{"compound": "hydroxylated (101) face of α-cristobalite SiO₂ with 4.9 OH nm⁻² present as single silanols", "system": "band of the umbrella of CH3 bonded to N (6 modes per cell) at the reacting site before the step O-Mo(NMe2)3* → O-MoH(NMe2)2* + MeN=CH2 (earlier: Mo(NMe2)4 binds at O-H and loses NMe2 as HNMe2), 1.6 nm² cell", "method": "r²SCAN+rVV10", "remark": "such values missed their lab check in r2SCAN+rVV10", "harmonic wavenumber of the band's lowest mode [cm-1]": 1405, "harmonic wavenumber of the band's highest mode [cm-1]": 1449}
{"compound": "hydroxylated α-Al₂O₃(0001) with a bridging OH density of 15.3 nm⁻²", "system": "band of the O-H stretch of weakly hydrogen-bonded OH bonded to two Al (3 modes per cell) at the reacting site after the step O-H* + HfBr4 → O-HfBr3* + HBr, 1.4 nm² cell", "method": "r²SCAN+rVV10", "remark": "such values missed their lab check in r2SCAN+rVV10; the product may have lower forms", "harmonic wavenumber of the band's lowest mode [cm-1]": 3678, "harmonic wavenumber of the band's highest mode [cm-1]": 3716, "harmonic wavenumber (as seen by a field normal to the surface) [cm-1]": 3698, "harmonic wavenumber (as seen by a field parallel to the surface) [cm-1]": 3691}